Na3Li(O2)2 (space group P-6m2) by r²SCAN -> net magnetic moment μ 0.00 μB/atom
Ba2YbCu4O8 (space group Cmmm) by r²SCAN -> net magnetic moment μ 0.00 μB/atom
alpha-BiB3O6 (space group C2, No. 5) by PBE -> net magnetic moment μ 0.00 μB/atom
CuNiPtS3 (space group P-4m2) by r²SCAN -> net magnetic moment μ 0.00 μB/atom